Simulation summary

formula, symmetry, case, functional, remark, result
diamond cubic Si, Fd-3m, "Bi on Si's site next to Se on Si's site, net spin 0 μB at charge +1 and 1 μB at charge 0", DD-r2SCAN, it has rearranged away from the named sites, mass-weighted atomic displacement between the relaxed +1 and 0 charge states 0.92 amu^½ Å; largest atomic displacement between the +1 and 0 charge states 0.08 Å
H_i defect near the interface of nitrided SiO2 on the (11-20) face of 4H-SiC, -, "within amorphous SiO2, 2.3 Å off interface 1, attached to 1 N in charge state q = +1, to 1 Si in charge state q = -1", HSE06, one site in one model; one charge is only metastable; its depth differs with its charge; this method missed its lab check; includes rebonding, ΔQ between the relaxed geometries of charge states +1 and 0 3.1 amu^½ Å